First-principles data

PBEsol predicts that a (100)-oriented orthorhombic TiCu2 surface (Cmcm, orthorhombic) (thickness t = 7.9 Å) has a computed band gap of 0.00 eV.

HSE06+D3(BJ) predicts that a (010)-oriented monoclinic LaCO surface (C2/m, monoclinic) (thickness t = 5.9 Å) has a computed band gap of 4.04 eV.